Computed values

| compound | space group | case | theory | remark | result |
|---|---|---|---|---|---|
| Rh(111)/w-Al0.67Sc0.33N(0001)/Rh(111) capacitor in short circuit | - | 8 cation planes thick, ordered alloy with zigzag chains of the rarer cation, fcc Rh strained to fit the film, abrupt single-domain model, polarized from bottom to top, with one N moved from the film's outermost layer into the electrode at the top interface, one per 83 Å², neutral cell, planes counted from the interface that the polarization points away from | r2SCAN+rVV10 | not checked against measurements | mean cation Bader charge q_Bader in cation plane 1 2.21 e; mean cation Bader charge q_Bader in cation plane 2 2.23 e; mean cation Bader charge q_Bader in cation plane 3 2.23 e; mean cation Bader charge q_Bader in cation plane 4 2.23 e; mean cation Bader charge q_Bader in cation plane 5 2.23 e; mean cation Bader charge q_Bader in cation plane 6 2.22 e |
| Si3N4 on the polar faces of GaN | - | N atom (bonded to 4 Ga at 1.94 to 2.08 Å; 3.1 Å from the defect's centre; 6.0 Å into the GaN from the interface at the N face (000-1) of GaN) at an N vacancy (charge -1; 6.0 Å into the GaN from the interface at the N face (000-1) of GaN) in a stack | HSE06 ΔSCF | atoms' shifts narrowly missed their lab check; one small model of the interface | ΔEB(N 1s) with respect to the mean EB inside the GaN without the defect -0.46 eV |
| cubic osmium monosilicide | Pm-3m | isolated 1.03 nm thick (100) slab, 7-atomic-layer slab with two Si-terminated surfaces | r²SCAN | not checked against measurements; magnetic here, unlike the bulk, perhaps spuriously | formation energy per atom relative to the bulk compound at 0 K (chemical potential of excess atoms taken from silicon in the diamond structure) 0.358 eV/atom; excess energy per unit nominal surface area at 0 K with diamond-structure silicon as the reference for surplus atoms 2.33 J/m² |
| (0001) face of β-Si3N4 bearing 6.0 NH2 and 6.0 NH per 100 Å² | - | reaction N-SiH(NH2)2* + NH3 → N-Si(NH2)3* + H2 (co-reactant's ligand exchange; following N-H* + SiH2Cl2 → N-SiH2Cl* + HCl and then N-SiH2Cl* + NH3 → N-SiH2(NH2)* + HCl and then N-SiH2(NH2)* + NH3 → N-SiH(NH2)2* + H2; the grafted Si is bonded to one NH of the surface), calculated in a cell of 1.50 square nanometers | r2SCAN+rVV10 | - | d_Si–N (newly formed bond, final state) 1.71 Å |
| single nickel atom supported on bare α-Al2O3(0001) | - | - | GGA-PBEsol | the same calculation in r2SCAN+rVV10 missed its lab check on barriers; functionals disagree on its spin | Ea for hopping along the fast-diffusion direction 0.389 eV |
| the reaction Ru(CH3)Cp(CO)2* → Ru(cyclo[CCHCHCHCH])(CH3)(CO)2* + H* on Ru(0001) precovered with 10.1 O per nm² | - | 1.59 nm² cell | harmonic transition-state theory on optB88-vdW//rev-vdW-DF2 | the same calculation in rev-vdW-DF2 missed its lab check on clean surfaces' barriers; may be too fast, as any rise to the separated fragments isn't counted | log10 k_fwd (s⁻¹) at 200 °C 4.0; log10 k_fwd (s⁻¹) at 300 °C 6.0; log10 k_fwd (s⁻¹) at 400 °C 7.4 |
| the gas-phase protolysis InF3 + CH3CH(CH3)OH → In(CH3CH(CH3)O)F2 + HF | - | - | r2SCAN-D4//ωB97X-D3(BJ) | - | enthalpy change of the reaction at 298 K 9.7 kJ mol⁻¹ |
| Pd_Mo defect 4.6 Å beneath the Si-terminated hexagonal MoSi2(10-11) surface | - | - | RPBE on rescaled rev-vdW-DF2 geometries | the same calculation in rev-vdW-DF2 missed its lab check on pure metals | Pd_Mo defect formation energy with chemical potentials from solid Pd and solid Mo 1.37 eV |
| (110) surface of tungsten carrying 0.9 F per nm² on the terrace | - | etch step *WO + *F → WOF(g) (the W is an adatom, and takes F from the terrace), simulation cell with a 1.13 nm² cross-section parallel to the surface | transition-state theory on rev-vdW-DF2//r2SCAN+rVV10 | not checked against measurements; a higher saddle may lie on the way; the products lie above the transition state; the saddle may be that of another motion | log10 of the rate constant for crossing the barrier (in s⁻¹) at 25 °C 9.0; log10 of the rate constant for crossing the barrier (in s⁻¹) at 250 °C 10.6; log10 of the rate constant for crossing the barrier (in s⁻¹) at 600 °C 11.5 |
| clean silver (111) surface | - | ordered monolayer of the phosphonic acid C12H11O3P (R-PO(OH)2 → RPO3H* + ½ H2, R = biphenyl-4-yl), grafting density 3.47 molecules/nm², 1 per simulation cell | r2SCAN+rVV10 on rev-vdW-DF2 geometries | this kind of calculation missed its lab check; such changes were mostly too negative | work function change upon coating -0.60 eV |
| SiHMe3 adsorbed on bare rutile TiO2(110) | - | coverage 0.87 × 10¹⁴ cm⁻², molecular state | ωB97M-V//r2SCAN+rVV10 | not checked against measurements; depends on the slab's thickness; at best metastable, as a reacted form is lower in r2SCAN+rVV10 | adsorption energy E_ads (negative = exothermic) -0.98 eV |
| bare Si(100), with buckled dimers (p(2×2)) | - | one impact of a neutral 25 eV Br atom, incident along the normal, on a line that passes 1.79 Å from Si at the top and 0.84 Å from Si 1.4 Å below the top, slab at 0 K, depths below the host's highest atom, negative above it | r2SCAN molecular dynamics | one trajectory, not a mean | depth of the projectile at t = 41.1 fs -0.37 Å; depth of the projectile at t = 50.6 fs 0.24 Å; depth of the projectile at t = 166.2 fs 3.06 Å; depth of the projectile at t = 361.2 fs 2.18 Å; depth of the projectile at t = 511.2 fs -0.05 Å; depth of the projectile at t = 694.2 fs -2.73 Å |
| metal-insulator-metal stack (monoclinic HfO2(010), W(110) electrodes, O excess of 5.6 atoms/nm²) | - | W atom (bonded to 1 H at 1.84 Å and 10 W at 2.65 to 3.18 Å; bonded to the added H; 2.1 Å into the electrode from the electrode's outer plane) at interstitial H (3.3 Å into the electrode from the electrode's outer plane) in a stack | LAK ΔSCF on r2SCAN geometries | atoms' shifts narrowly missed their lab check; one small model of the interface | change in the same atom's W 4f binding energy on introducing the defect 0.13 eV |
| CNH* on Al/Cu-terminated θ-CuAl2(101) | - | - | rev-vdW-DF2 | this method missed its lab check | formation energy referenced to gas-phase CH4, NH3 and H2 2.15 eV |
| wurtzite AlN | P63mc | Zn on Al's site next to Zn on Al's site, charge +1, spin 3/2, about Cs symmetry, nucleus: Al with 4 N at 1.87 to 1.91 Å, 1.91 Å from the atom with the most spin, mean of 2 alike, the higher in isotropic coupling's size of 2 such | r2SCAN on HSE06 geometries | the isotropic part lacks core polarization | ²⁷Al isotropic hyperfine coupling constant -7.40 MHz; ²⁷Al anisotropic hyperfine constant b (A∥ = a + 2b) 0.32 MHz |
| ZrO2 in the polar orthorhombic Pca2_1 phase | - | (101) film, +3% biaxial strain, homogeneous switching via Pbcm with O crossing the cation planes | r²SCAN | not checked against measurements | activation barrier for ferroelectric switching 191.0 meV per formula unit; ferroelectric polarization Ps along c, half of the total reversal 2P_s 78.6 μC cm⁻² |